| formula | space group | functional | remark | bulk modulus [GPa] |
|---|---|---|---|---|
| Ga6BAs7 | R3m, rhombohedral | PET-MAD-S 1.6 (machine-learned potential) | - | 69 |
| LaCoAl6 | P4/mmm, tetragonal | PET-OMat-S (machine-learned potential) | - | 83 |
| CaAu2 | P6/mmm, hexagonal | DFT (r2SCAN) | - | 68 |
| Mn3Si | P63/mmc | MACE-MPA-0 (machine-learned potential) | not the ground state | 154 |
| Mn2Mo | P63/mmc, hexagonal | SevenNet-0 (machine-learned potential) | - | 228 |
| HgCu5 | P-62m | BLYP | - | 130 |
| La2Ni2O7 | Fd-3m, cubic | HISS | - | 200 |
| Bi3AlO | Pm-3m, cubic | MACE-MPA-0 (machine-learned potential) | - | 73 |
| Ca3SnSe4 | P4/mmm, tetragonal | vdW-DF-cx | - | 52 |
| Ag2In3Bi | Fmm2, orthorhombic | DFT (r2SCAN) | - | 57 |
| Hg2SiTe4 | I-42m, tetragonal | SG4 | - | 24 |
| CdGe2 | R-3m, rhombohedral | PET-OMat-S (machine-learned potential) | - | 44 |
| Ti4CuNi | P4/mmm | DFT (PBEsol) | - | 145 |
| Ti2Co2Cu2InAl | P-4m2 | SevenNet-l3i5 (machine-learned potential) | - | 142 |
| wolframite-type GaTaO4 | P2/c, monoclinic | MACE-MPA-0+D3(BJ) (machine-learned potential) | - | 193 |
| Ni7Sb | P-6m2, hexagonal | SevenNet-0 (machine-learned potential) | - | 203 |